Calculated properties

| formula | system | functional | remark | result |
|---|---|---|---|---|
| Mg solute atom at the [1-10]-axis Σ11 symmetric tilt CSL boundary on the (113) plane of fcc Cu | one solute atom per 0.85 nm² | r2SCAN | this method missed its lab check | segregation energy from a substitutional site in bulk Cu (negative if bound) (most stable site) -0.24 eV |
| a-InGaO (In:Ga = 1:5) | H atom (neighbours Ga at 1.64 Å (which has 4 O), Ga at 1.83 Å (4 O); nearest O at 2.41 and 2.60 Å) at an O vacancy holding one H (charge 0; as H on metal; the missing O was bonded to 3 Ga; nearest metals Ga at 1.7 Å, Ga at 1.9 Å, Ga at 2.2 Å, In at 3.1 Å and Ga at 3.4 Å) | HSE06 on r2SCAN geometries | not checked against measurements; a learned potential made the glass; this form is never the stable one in HSE06 | isotropic ¹H hyperfine coupling 11.4 MHz; principal ¹H hyperfine value (smallest in size) 9.5 MHz; principal ¹H hyperfine value (middle in size) 10.3 MHz; principal ¹H hyperfine value (largest in size) 14.3 MHz |
| chlorine incorporated in place of oxygen in an amorphous In-Ga-O network (In-to-Ga ratio of 3 to 1) | at an O site originally bonded to Ga at 1.97 Å, In at 2.12 Å, In at 2.19 Å, In at 2.32 Å, Fermi level at the conduction band minimum, against ½Cl2 and ½O2 | HISS | a learned potential made the glass; not checked against measurements; one site in one model | formation energy (charge +1) 2.26 eV |
| Se–Nb pair (neutral atoms, isolated) | lowest electronic state found, relative to the separate atoms | scalar-relativistic CCSD(T) | not checked against measurements | interaction energy (0.4 Å apart) 4099.7 eV; interaction energy (0.45 Å apart) 2966.2 eV; interaction energy (0.5 Å apart) 2178.1 eV; interaction energy (0.6 Å apart) 1151.2 eV; interaction energy (0.7 Å apart) 659.8 eV; interaction energy (0.8 Å apart) 405.7 eV |
| gaseous Y(SMe)3⁻ | doublet, anion of: tris(methanethiolato)yttrium | ωB97X-D3(BJ) | - | Hirshfeld charge on the Y atom 0.11 e; Hirshfeld charge on each methanethiolato ligand -0.37 e; Hirshfeld spin population on the Y atom 0.86; Hirshfeld spin population on each methanethiolato ligand 0.05 |
| monoclinic (P21/c) ZrO2 with Ca on 3.12% of the cation sites and Mo on 3.12% of the cation sites | stress-free, one quasi-random Zr30CaMoO64 cell | LDA | not checked against measurements | energy relative to the polar Pca21 phase -34.7 meV per formula unit |
| the gas-phase reaction TaMe3 → TaMe2 + Me | - | ωB97M-V//PBE0-D3(BJ) | spin-contaminated; a ground state's spin is unsure | bond dissociation enthalpy at 298 K 308.8 kJ/mol; Gibbs energy of reaction at 298 K and 1 bar 268 kJ/mol; Gibbs energy of reaction at 500 K and 1 bar 239 kJ/mol; Gibbs energy of reaction at 700 K and 1 bar 210 kJ/mol |
| amorphous mixed oxide of indium, gallium and zinc in the atomic proportions 1:2:1 | O atom (bonded to 1 In and 2 Zn; 3.04 Å from the defect) at an O vacancy (charge +2; the missing O was bonded to 1 Ga and 3 Zn; nearest metals Zn at 2.2 Å, Zn at 2.4 Å, Ga at 2.7 Å, Zn at 2.9 Å and In at 3.5 Å) | LAK on r2SCAN geometries | such values missed their lab check; a learned potential made the glass | quadrupole coupling C_Q of ¹⁷O 4.14 MHz |